r2SCAN+rVV10//rev-vdW-DF2 predicts that CCHCHCHCHC* dissociation to 2 CHCHC* on Ru(10-15) (remark: not checked against measurements) has a ΔE<sub>rxn</sub> (species adsorbed separately) of -0.26 eV.

HSE06-D3(BJ)//r2SCAN+rVV10 gives the reaction Cl* + H* → HCl(g) (recombinative desorption) at neighbouring atoms of two dimers in one row (Si-Cl and Si-H) on otherwise clean Si(001)-2×1 under −1.5% in-plane strain (2.29 nm² cell) (remark: not checked against measurements; a state with two lone dangling bonds may have a lower, spin-polarized form) a ΔE<sub>rxn</sub> (separated products) of 2.60 eV.

rev-vdW-DF2//r2SCAN+rVV10 gives the reaction Ru(tmm)(CO)3 → Ru(tmm)(CO)2* + CO (Ru(tmm)(CO)3 = tricarbonyl(trimethylenemethane)ruthenium) at a full inhibitor layer of acetic acid (bound by AcOH + OH* → C2H3O2* + H2O; 3.4 per nm²) on amorphous SiO<sub>2</sub> film surface with an areal OH density of 4.1/nm² (1.45 nm² cell) (remark: not checked against measurements; one patch of a glass that a learned potential made; the slab has a lower form) a ΔE, separated reactants → adsorbed products of 1.07 eV and an energy of the separated products relative to the separated reactants of 1.31 eV.

optB88-vdW//rev-vdW-DF2 gives cleavage of fluorine from surface-bound SiCl<sub>3</sub>F, with SiCl<sub>3</sub> and F both staying adsorbed, on tetragonal MoSi<sub>2</sub>(112) terminated by silicon (remark: not checked against measurements) a ΔE<sub>rxn</sub> (species adsorbed separately) of -1.22 eV.